LuAlO3 [Pnma] by DFT-HSE06 -> computed minimum direct band gap 7.84 eV
triclinic Sc₇W₁₂ReO₄₈ [P1] by DFT-HSE06 -> computed minimum direct band gap 1.11 eV
tetragonal MgV₂O₄ [I4₁/amd] by DFT-r2SCAN -> computed minimum direct band gap 0.75 eV
chalcopyrite ZnGeP₂ [I4̄2d] by HSEsol -> computed minimum direct band gap 1.91 eV, mass per unit volume 4.24 g/cm³, ΔE vs. competing phases -37 meV per atom [measured: smallest direct gap = 2.34 eV (300 K, reflectance spectra), density = 4.12 g/cm³ (single crystal)]